Within r²SCAN, AgPdZr2F11 (space group C2/m) is found to have a maximum magnetic moment on an individual atom of 1.47 μB, a spontaneous magnetization of 0.00 T and a ferromagnetic stabilization energy relative to the lowest competing magnetic order of -4 meV per magnetic atom.
Cl₆Cs₂GdK (space group P2₁/c) was studied in GGA-PBE, where its maximum magnetic moment on an individual atom equals 6.88 μB, its spontaneous magnetization equals 0.22 T and its ferromagnetic stabilization energy relative to the lowest competing magnetic order equals 0.0 meV per magnetic atom.
Within r2SCAN+U, Cd₃Ga₁₂O₂₄V₂ (space group P1) (remark: the magnetic order is undecided) is found to have a maximum magnetic moment on an individual atom of 1.51 μB, a spontaneous magnetization of 0.00 T and a ferromagnetic stabilization energy relative to the lowest competing magnetic order of 0.0 meV per magnetic atom.
Mn₃Ni₂PtSb₃ (space group P3m1) was studied in r²SCAN, where its maximum magnetic moment on an individual atom equals 3.97 μB, its spontaneous magnetization equals 0.89 T, its abs(P(EF)) equals 50 % and its ferromagnetic stabilization energy relative to the lowest competing magnetic order equals 100 meV per magnetic atom.
Cs₈Fe₂O₃Te₄ (space group P3̄m1) was studied in r2SCAN+rVV10, where its maximum magnetic moment on an individual atom equals 3.42 μB, its spontaneous magnetization equals 0.00 T and its ferromagnetic stabilization energy relative to the lowest competing magnetic order equals -397 meV per magnetic atom.
BrCl₂Mo (space group Cmcm) was studied in r2SCAN+U+rVV10, where its maximum magnetic moment on an individual atom equals 2.10 μB, its spontaneous magnetization equals 0.00 T and its ferromagnetic stabilization energy relative to the lowest competing magnetic order equals -138 meV per magnetic atom.
Within r2SCAN+U, Rb4Ti3F13 (space group I-4) (remark: the magnetic order is undecided) is found to have a maximum magnetic moment on an individual atom of 0.71 μB, a spontaneous magnetization of 0.10 T and a ferromagnetic stabilization energy relative to the lowest competing magnetic order of 0.0 meV per magnetic atom.
Cl₄Fe₂O (space group Cmc2₁) was studied in r2SCAN+U+rVV10, where its maximum magnetic moment on an individual atom equals 3.55 μB, its spontaneous magnetization equals 0.00 T and its ferromagnetic stabilization energy relative to the lowest competing magnetic order equals -271 meV per magnetic atom.
Within r²SCAN, EuLaO₃ (space group P3m1) (remark: the magnetic order is undecided) is found to have a maximum magnetic moment on an individual atom of 5.98 μB, a spontaneous magnetization of 0.91 T and a ferromagnetic stabilization energy relative to the lowest competing magnetic order of 1 meV per magnetic atom.
Within r²SCAN, ordered Mg₀.₅Zn₀.₅Mn₂As₂ (space group I4̄2m) is found to have a maximum magnetic moment on an individual atom of 3.97 μB, a spontaneous magnetization of 0.00 T and a ferromagnetic stabilization energy relative to the lowest competing magnetic order of -444 meV per magnetic atom.
Within GGA-PBE, Mo2CrP (space group I-42m) is found to have a maximum magnetic moment on an individual atom of 0.81 μB, a spontaneous magnetization of 0.00 T, an abs(P(EF)) of 0.0 % and a ferromagnetic stabilization energy relative to the lowest competing magnetic order of -4 meV per magnetic atom.
N₂SU₂ (space group P3̄m1) was studied in r²SCAN, where its maximum magnetic moment on an individual atom equals 1.51 μB, its spontaneous magnetization equals 0.00 T, its abs(P(EF)) equals 0.0 % and its ferromagnetic stabilization energy relative to the lowest competing magnetic order equals -10.2 meV per magnetic atom. When it is measured, the ordered moment is 1.3 μB (for U, 4.2 K).
Within r²SCAN, CaLaNiO₄ (space group I4mm) (remark: the magnetic order is undecided) is found to have a maximum magnetic moment on an individual atom of 0.97 μB, a spontaneous magnetization of 0.00 T, an abs(P(EF)) of 0.0 % and a ferromagnetic stabilization energy relative to the lowest competing magnetic order of -1 meV per magnetic atom.
Cl₃Mo (space group C2/c) was studied in r2SCAN+rVV10, where its maximum magnetic moment on an individual atom equals 1.62 μB and its spontaneous magnetization equals 0.00 T.
CoMn2Fe3O8 (space group R-3m) was studied in r2SCAN+U, where its maximum magnetic moment on an individual atom equals 3.99 μB, its spontaneous magnetization equals 0.68 T and its ferromagnetic stabilization energy relative to the lowest competing magnetic order equals -192 meV per magnetic atom.
Within r²SCAN, FeMn₄Sb₅ (space group C222₁) is found to have a maximum magnetic moment on an individual atom of 3.82 μB, a spontaneous magnetization of 0.96 T, an abs(P(EF)) of 1 % and a ferromagnetic stabilization energy relative to the lowest competing magnetic order of 36 meV per magnetic atom.